Computed values

Formula  System  Functional  Remark  Result
O adatom on the mixed Co/Si-terminated CoSi(100) surface  most favorable site of the most weakly adsorbed atom at a surface coverage of 10.3 O atoms per nm² (8 per supercell), the rest left on the surface  rev-vdW-DF2  metastable, as a structure with a displaced host atom lies lower  maximum displacement of a substrate atom due to all O atoms in the supercell 0.80 angstrom; lattice distortion energy of the host per cell, induced by all O atoms together 3.05 eV
saddle-point configuration for an inward N hop at the Si-terminated TaSi₂(10-12) surface  4.9 at./nm² of adsorbed N (5 per simulation cell), path linking the weakest-bound atom's most stable surface and subsurface (to 2.15 Å depth) sites, others as surface spectators  rev-vdW-DF2  -  maximum displacement of a substrate atom due to all N atoms in the supercell 1.48 angstrom; lattice distortion energy of the host per cell, induced by all N atoms together 4.32 eV